Computed values

[r²SCAN+rVV10] α-cristobalite SiO₂(101) surface with 4.9 single silanol groups per nm², band of the skeletal bend at CH bonded to two C (mixed with the C-C stretch of CH bonded to two C; skeletal bend at C bonded to two C and Si; the higher in wavenumber of 2 such; one mode per cell) at the reacting site after the step O-H* + SiPh(OMe)3 → O-SiPh(OMe)2* + MeOH, computational cell 1.6 nm² in area (remark: such values missed their lab check in r2SCAN+rVV10; the product may have lower forms): harmonic frequency ω = 1016 1/cm, harmonic band position after H → D exchange = 974 1/cm
[rev-vdW-DF2] silicon (001) (clean, 2x1 reconstruction), band of the wag of AsH2 bonded to Si (one mode per cell) at the reacting site after the step AsH3(g) → AsH2* + H* (at the two atoms of one dimer (bare Si and bare Si)), computational cell 2.4 nm² in area (remark: the product may have lower forms): harmonic frequency ω = 578 1/cm
[r²SCAN+rVV10] NH₂/NH-terminated β-Si₃N₄(0001) (6.0 NH₂ nm⁻², 6.0 NH nm⁻²), band of the symmetric Hf-O stretch of O bonded to C and Hf (one mode per cell) at the reacting site after the step N-H* + Hf(OMe)4 → N-Hf(OMe)3* + MeOH, computational cell 1.5 nm² in area (remark: such values missed their lab check in r2SCAN+rVV10; the product may have lower forms; less sure, as it couples to atoms that were held): harmonic frequency ω = 485 1/cm
[r2SCAN] hexagonal BN, substitutional silicon impurity at the boron site complexed with a hydrogen interstitial defect, at the measured lattice, charge 0, C3v symmetry, local vibrational mode: the only one, mainly a stretch of Si-H: harmonic frequency ω = 2535 1/cm, harmonic LVM frequency ω after D-for-H substitution at the defect = 1819 1/cm, harmonic vibrational frequency with silicon-30 substituted for silicon-28 at a site 1.44 Å from the defect's hydrogen atom = 2533 1/cm
[RPBE at r²SCAN's lattice] baddeleyite-type HfO₂, substitutional tin impurity at the hafnium site complexed with a hydrogen interstitial defect, charge -1, C1 symmetry, local vibrational mode: the 2nd highest of 3: harmonic frequency ω = 1339 1/cm